Simulation summary

Q: What does HSE06 give for the fluorine-carbon pair (F_O–C_Al) in α-alumina (charge +1, spin 1/2, about C1 symmetry, nucleus: O with 1 C at 1.39 Å and 3 Al at 1.97 to 2.19 Å, 1.39 Å from the atom with the most spin)?
A: The net p spin on the atom (in its PAW sphere) is 0.042 electrons.

Task: estimate the HSE06 result for the silicon-lanthanum pair (Si_Hf–La_Hf) in hafnon (hafnium silicate) (charge -2, spin 1/2, about C1 symmetry, nucleus: O with 2 Si at 1.64 to 1.77 Å and 1 La at 2.41 Å, 1.77 Å from the atom with the most spin).
Answer: net p spin on the atom (in its PAW sphere) 0.039 electrons